Simulation summary

M'-yttrium orthotantalate, uniaxial [001] strain of +2%, laterally clamped by DFT-PBEsol => elastic strain energy 4.232 meV/atom, axial stress under uniaxial loading (tensile positive) 5.946 GPa
Mn3Ga (P21/m), +0.5% biaxial strain in the (010) plane by SevenNet-l3i5 (machine-learned potential) (remark: doubtful) => elastic strain energy 0.493 meV/atom, mean in-plane stress σ∥ (positive = tensile) 1.292 GPa
Cl1 Cs1 I1 Rb1 (P4mm, #99), (001) biaxial strain, ε = -1.2% by MACE-MPA-0 (machine-learned potential) => elastic strain energy 0.940 meV/atom, mean in-plane stress σ∥ (positive = tensile) -0.278 GPa
Hf1 S1 Se1, sheet, biaxial in-plane strain ε = +1.6% by DFT-PBE => elastic strain energy 5.512 meV/atom, average in-plane stress (tensile positive) 1.353 N/m
Al10 Nb1 W1 (P312, #149), uniaxial [0001] strain of -3%, laterally clamped by DFT-PBEsol => elastic strain energy 12.27 meV/atom, axial stress under uniaxial loading (tensile positive) -8.531 GPa
Sn4S5Se3, sheet, -0.5% uniaxial strain in its plane, at right angles to a shortest lattice vector by DFT (LDA) => elastic strain energy 0.274 meV/atom, 2D uniaxial stress σ (positive in tension) -0.349 N/m
As3 In4 Sb1 (P3m1, #156), (0001) biaxial strain, ε = -0.8% by GFN1-xTB (tight binding) => elastic strain energy 0.906 meV/atom, mean in-plane stress σ∥ (positive = tensile) -0.623 GPa
chalcopyrite magnesium silicon nitride (I-42d, #122), uniaxial [110] strain of -2.25%, laterally clamped by DFT-PBE => elastic strain energy 5.614 meV/atom, axial stress under uniaxial loading (tensile positive) -7.319 GPa
As1 Ba2 Br2 Cs1 (P-6m2, #187), (0001) biaxial strain, ε = +1.5% by PET-OMAD-S+D3(BJ) (machine-learned potential) => elastic strain energy 2.814 meV/atom, mean in-plane stress σ∥ (positive = tensile) 0.773 GPa
C2 Nb1 Ta1 (P-6m2, #187), -2.4% biaxial strain parallel to (0001), zero out-of-plane strain by PET-OMat-S (machine-learned potential) => elastic strain energy 27.86 meV/atom, mean in-plane stress σ∥ (positive = tensile) -16.75 GPa
Al1 Ti1 Zr2 (R-3m, #166), -1.6% [11-20] uniaxial strain by SevenNet-0 (machine-learned potential) => elastic strain energy -0.055 meV/atom, axial stress under uniaxial loading (tensile positive) 0.035 GPa
Nb1 Re1 S4, sheet, biaxial in-plane strain ε = +4.8% by DFT-PBEsol => elastic strain energy 62.57 meV/atom, average in-plane stress (tensile positive) 6.709 N/m, harmonic mean of the directional hole effective masses 1.174 m₀
Ga4P3As (P-4m2), -0.8% biaxial strain in the (001) plane by GFN1-xTB (tight binding) => elastic strain energy 0.948 meV/atom, mean in-plane stress σ∥ (positive = tensile) -0.837 GPa
In2GeSiO7 (Cm), -1.5% biaxial strain in the (001) plane by DFT-PBE => elastic strain energy 3.139 meV/atom, mean in-plane stress σ∥ (positive = tensile) -2.362 GPa
cubic Sb2Pb2O7, uniaxial [110] strain of +2%, laterally clamped by PET-OMAD-S (machine-learned potential) => elastic strain energy 3.809 meV/atom, axial stress under uniaxial loading (tensile positive) 4.233 GPa
SnGe2Si3N8 (Pm), -1.2% biaxial strain in the (010) plane by DFT (r2SCAN) => elastic strain energy 4.339 meV/atom, mean in-plane stress σ∥ (positive = tensile) -4.900 GPa
CdHgZn6S8 (P3m1), +2.25% shear strain between [11-20] and [1-100] by Stillinger-Weber (force field) => elastic strain energy 1.062 meV/atom, shearing stress 0.710 GPa
Cd2Zn4S3Te3 (Cm), +1% biaxial strain in the (001) plane by DFT-PBE => elastic strain energy 1.165 meV/atom, mean in-plane stress σ∥ (positive = tensile) 0.697 GPa
Ba3 O4 Sn1, sheet, uniaxial strain εxx = -1%, x ∥ shortest lattice vector by CHGNet 0.3.0 (machine-learned potential) (remark: doubtful: it relaxed to a cell whose proportions differ from the given one's by over 8%) => elastic strain energy 0.389 meV/atom, 2D uniaxial stress σ (positive in tension) -0.278 N/m
MgCd2Zn3O6 (Cm), -1.5% uniaxial strain along [001] by DFT-PBEsol => elastic strain energy 0.773 meV/atom, axial stress under uniaxial loading (tensile positive) -1.151 GPa
3C-carborundum (F-43m, #216), (111) biaxial strain, ε = -2% by DFT-PBE => elastic strain energy 16.12 meV/atom, mean in-plane stress σ∥ (positive = tensile) -12.52 GPa
Ge1 O4 Ti1 (Cmmm, #65), (010) biaxial strain, ε = +1% by PET-OMAD-S (machine-learned potential) => elastic strain energy 3.674 meV/atom, mean in-plane stress σ∥ (positive = tensile) 5.912 GPa
Ni1 Pt1 (P-6m2, #187), +1.2% [0001] uniaxial strain by DFT (r2SCAN) (remark: doubtful) => elastic strain energy 1.774 meV/atom
Cu5 Ni1 (C2/m, #12), (001) biaxial strain, ε = -2% by EAM (force field) => elastic strain energy 9.267 meV/atom, mean in-plane stress σ∥ (positive = tensile) -6.688 GPa
Cr1 Mo3 N4 (P-3m1, #164), +0.8% [1-100] uniaxial strain by MACE-MPA-0 (machine-learned potential) => elastic strain energy 0.902 meV/atom, axial stress under uniaxial loading (tensile positive) 3.742 GPa
Cd2SeTe (P3m1), -0.5% biaxial strain in the (11-20) plane by DFT (LDA) => elastic strain energy 0.405 meV/atom, mean in-plane stress σ∥ (positive = tensile) -0.348 GPa
cubic tungstic oxide, (001) biaxial strain, ε = +0.75% by DFT-PBE => elastic strain energy 3.014 meV/atom, mean in-plane stress σ∥ (positive = tensile) 4.652 GPa
O5 P1 W1 (Pnma, #62), uniaxial [010] strain of +2%, laterally clamped by PET-OMAD-S (machine-learned potential) => elastic strain energy 4.086 meV/atom, axial stress under uniaxial loading (tensile positive) 4.554 GPa
Nb3 P4 Ta1 (C2, #5), (010) biaxial strain, ε = +3% by PET-OMAD-S (machine-learned potential) => elastic strain energy 28.36 meV/atom, mean in-plane stress σ∥ (positive = tensile) 9.773 GPa
Al1 In2 Sb3 (P3m1, #156), -1% [11-20] uniaxial strain by DFT (LDA) => elastic strain energy 0.814 meV/atom, axial stress under uniaxial loading (tensile positive) -0.695 GPa
Ce1 Ru2 Si2 (I4/mmm, #139), (100) biaxial strain, ε = -2% by MACE-MPA-0 (machine-learned potential) => elastic strain energy 7.782 meV/atom, mean in-plane stress σ∥ (positive = tensile) -3.697 GPa
rock-salt ScN (Fm-3m), +2.25% shear strain between [001] and [110] by LAK => elastic strain energy 3.274 meV/atom, shearing stress 4.007 GPa